{"formula": "MgZrNb2O8", "sg": "C2", "case": "neutral Mg antisite on the Nb site (site 2 of 2), 24 atoms per supercell", "xc": "r2SCAN meta-GGA", "mean outward shift of the defect site's first shell of neighbours [Å]": 0.171, "largest shift of a host atom [Å]": 0.276}
{"formula": "CaRuGa2", "sg": "R-3m", "case": "neutral Ca vacancy, 32-atom cell", "xc": "r2SCAN meta-GGA", "mean outward shift of the defect site's first shell of neighbours [Å]": -0.008, "largest shift of a host atom [Å]": 0.227}
{"formula": "La2Cu3Ga4Al", "sg": "P-4m2", "case": "neutral Ga vacancy (site 2 of 3), 30 atoms per supercell", "xc": "r2SCAN meta-GGA", "mean outward shift of the defect site's first shell of neighbours [Å]": -0.025, "largest shift of a host atom [Å]": 0.173}
{"formula": "VCrMnGe", "sg": "F-43m", "case": "neutral vanadium antisite on the Mn site, 32 atoms per supercell", "xc": "r2SCAN meta-GGA", "remark": "doubtful", "mean outward shift of the defect site's first shell of neighbours [Å]": 0.002, "largest shift of a host atom [Å]": 0.028}
{"formula": "Cu2Sb-type MnAlGe", "sg": "P4/nmm", "case": "neutral Al-on-Ge antisite, 24-atom cell", "xc": "r2SCAN meta-GGA", "mean outward shift of the defect site's first shell of neighbours [Å]": -0.003, "largest shift of a host atom [Å]": 0.037}
{"formula": "Ti4Co7Ge3Si3", "sg": "R3m", "case": "neutral Ti vacancy (12-fold site), 34-atom cell", "xc": "r2SCAN meta-GGA", "mean outward shift of the defect site's first shell of neighbours [Å]": -0.047, "largest shift of a host atom [Å]": 0.154}
{"formula": "LiInRh4O8", "sg": "F-43m", "case": "neutral O vacancy (next to 1 In and 3 Rh), 28 atoms per supercell", "xc": "r2SCAN meta-GGA", "mean outward shift of the defect site's first shell of neighbours [Å]": -0.197, "largest shift of a host atom [Å]": 0.473}
{"formula": "TiGe3O8", "sg": "P2/m", "case": "neutral O vacancy (site 4 of 4), 48-atom cell", "xc": "r2SCAN meta-GGA", "mean outward shift of the defect site's first shell of neighbours [Å]": -0.130, "largest shift of a host atom [Å]": 0.644}
{"formula": "Zr2Fe3Rh", "sg": "P63/mmc", "case": "neutral Fe vacancy, 36 atoms per supercell", "xc": "DFT (PBEsol)", "remark": "doubtful", "mean outward shift of the defect site's first shell of neighbours [Å]": -0.012, "largest shift of a host atom [Å]": 0.051}
{"formula": "Sr2MgAu3Al4", "sg": "P-4m2", "case": "neutral Mg antisite on the Au site (4-fold site), 30 atoms per supercell", "xc": "r2SCAN meta-GGA", "mean outward shift of the defect site's first shell of neighbours [Å]": 0.169, "largest shift of a host atom [Å]": 0.177}
{"formula": "SnTe2", "sg": "P-3m1", "case": "neutral Te antisite on the Sn site, 27 atoms per supercell", "xc": "r²SCAN+D3(BJ)", "remark": "doubtful: the cell, or its vacuum, may be too small for this result", "mean outward shift of the defect site's first shell of neighbours [Å]": 0.140, "largest shift of a host atom [Å]": 0.257}
{"formula": "Nb2WSi3C6", "sg": "P3m1", "case": "neutral Nb antisite on the W site, 48 atoms per supercell", "xc": "r2SCAN meta-GGA", "mean outward shift of the defect site's first shell of neighbours [Å]": 0.069, "largest shift of a host atom [Å]": 0.084}
{"formula": "MnRu2As", "sg": "P4/mmm", "case": "neutral As antisite on the Ru site, 32 atoms per supercell", "xc": "r2SCAN meta-GGA", "mean outward shift of the defect site's first shell of neighbours [Å]": 0.055, "largest shift of a host atom [Å]": 0.179}
{"formula": "LaInAl", "sg": "P-6m2", "case": "neutral Al vacancy, 36 atoms per supercell", "xc": "DFT (PBEsol)", "remark": "doubtful: the cell's symmetry or starting geometry may have kept it from a lower structure", "mean outward shift of the defect site's first shell of neighbours [Å]": -0.098, "largest shift of a host atom [Å]": 0.442}
{"formula": "ZrTa2MoS8", "sg": "Pmm2", "case": "neutral Mo antisite on the Ta site (site 1 of 2), 24 atoms per supercell", "xc": "r²SCAN+rVV10", "mean outward shift of the defect site's first shell of neighbours [Å]": -0.015, "largest shift of a host atom [Å]": 0.045}
{"formula": "Au5In6Sb4", "sg": "P1", "case": "neutral In antisite on the Au site (site 4 of 5), 30 atoms per supercell", "xc": "r2SCAN meta-GGA", "mean outward shift of the defect site's first shell of neighbours [Å]": 0.116, "largest shift of a host atom [Å]": 0.449}
{"formula": "AgCu2BiF8", "sg": "I-4", "case": "neutral Ag-on-Cu antisite (site 2 of 2), 24-atom cell", "xc": "r2SCAN meta-GGA", "mean outward shift of the defect site's first shell of neighbours [Å]": 0.195, "largest shift of a host atom [Å]": 0.358}
{"formula": "Sn5Ge3Si6", "sg": "P1", "case": "neutral Sn antisite on the Si site (next to 2 Ge, 1 Si and 1 Sn), 28 atoms per supercell", "xc": "r2SCAN meta-GGA", "mean outward shift of the defect site's first shell of neighbours [Å]": 0.167, "largest shift of a host atom [Å]": 0.182}
{"formula": "CrRhPt14", "sg": "P4/mmm", "case": "neutral Pt vacancy (site 1 of 5), 32 atoms per supercell", "xc": "DFT (PBEsol)", "mean outward shift of the defect site's first shell of neighbours [Å]": -0.057, "largest shift of a host atom [Å]": 0.062}
{"formula": "Ta6PtSn", "sg": "Pm-3", "case": "neutral Pt antisite on the Sn site, 32 atoms per supercell", "xc": "r2SCAN meta-GGA", "mean outward shift of the defect site's first shell of neighbours [Å]": -0.022, "largest shift of a host atom [Å]": 0.031}
{"formula": "La2CuZnSi2", "sg": "P-6m2", "case": "neutral Si antisite on the Cu site, 24 atoms per supercell", "xc": "r2SCAN meta-GGA", "mean outward shift of the defect site's first shell of neighbours [Å]": 0.049, "largest shift of a host atom [Å]": 0.060}
{"formula": "TiTaNb2Co8", "sg": "P-4m2", "case": "neutral Nb antisite on the Co site (site 2 of 2), 24 atoms per supercell", "xc": "r2SCAN meta-GGA", "remark": "doubtful", "mean outward shift of the defect site's first shell of neighbours [Å]": 0.071, "largest shift of a host atom [Å]": 0.093}
{"formula": "Sc2TaRh9", "sg": "P4/mmm", "case": "neutral Ta vacancy, 48 atoms per supercell", "xc": "r2SCAN meta-GGA", "mean outward shift of the defect site's first shell of neighbours [Å]": -0.045, "largest shift of a host atom [Å]": 0.062}
{"formula": "ordered PbS0.625Se0.375", "sg": "P2/m", "case": "neutral S vacancy (site 4 of 4), 32 atoms per supercell", "xc": "r2SCAN meta-GGA", "mean outward shift of the defect site's first shell of neighbours [Å]": -0.048, "largest shift of a host atom [Å]": 0.076}
{"formula": "ZrSn4S2Se8", "sg": "P1", "case": "neutral Se vacancy (site 2 of 8), 30 atoms per supercell", "xc": "r²SCAN+D3(BJ)", "mean outward shift of the defect site's first shell of neighbours [Å]": 0.141, "largest shift of a host atom [Å]": 0.493}
{"formula": "Ta2NbSb", "sg": "P42/mmc", "case": "neutral Ta antisite on the Sb site, 32 atoms per supercell", "xc": "r2SCAN meta-GGA", "mean outward shift of the defect site's first shell of neighbours [Å]": -0.024, "largest shift of a host atom [Å]": 0.029}
{"formula": "BaFe2F8", "sg": "C2", "case": "neutral F vacancy (site 2 of 4), 33 atoms per supercell", "xc": "DFT (PBEsol)", "mean outward shift of the defect site's first shell of neighbours [Å]": 0.249, "largest shift of a host atom [Å]": 0.456}
{"formula": "InGa4AlAs6", "sg": "Pm", "case": "neutral Ga antisite on the Al site, 48 atoms per supercell", "xc": "r2SCAN meta-GGA", "mean outward shift of the defect site's first shell of neighbours [Å]": 0.001, "largest shift of a host atom [Å]": 0.005}
{"formula": "CrPt6Cu", "sg": "Fm-3m", "case": "neutral Cr antisite on the Cu site, 32 atoms per supercell", "xc": "r2SCAN meta-GGA", "mean outward shift of the defect site's first shell of neighbours [Å]": 0.002, "largest shift of a host atom [Å]": 0.002}
{"formula": "La3Cu4P4", "sg": "Immm", "case": "neutral P vacancy (5-fold site), 33-atom cell", "xc": "r2SCAN meta-GGA", "mean outward shift of the defect site's first shell of neighbours [Å]": -0.081, "largest shift of a host atom [Å]": 0.173}
{"formula": "BaPtGa3", "sg": "I4mm", "case": "neutral Pt vacancy, 25 atoms per supercell", "xc": "r2SCAN meta-GGA", "mean outward shift of the defect site's first shell of neighbours [Å]": 0.216, "largest shift of a host atom [Å]": 0.417}
{"formula": "CsYIn2Br6", "sg": "R3", "case": "neutral In vacancy (site 2 of 2), 30 atoms per supercell", "xc": "r2SCAN meta-GGA", "mean outward shift of the defect site's first shell of neighbours [Å]": 0.186, "largest shift of a host atom [Å]": 2.409}